The etch step (*O)Si(CH3)3 + FNO(g) → (*O)SiF(CH3)2 + CH3(NO)(g) (FNO replacing CH3) on SiO<sub>2</sub>(101) (α-cristobalite) with a trimethylsilyl (TMS) coverage of 2.4 nm⁻², bound through O, and an OH coverage of 2.4 nm⁻² (surface area of 1.63 nm² per cell) was studied in r2SCAN+rVV10 (remark: this method missed its lab check on barriers; a lower path may exist), where its activation barrier (from the adsorbed state) equals 1.18 eV, its transition-state energy (relative to the separated reactants) equals 1.05 eV and its overall barrier (largest rise from any state to a later one, desorption included) equals 1.18 eV.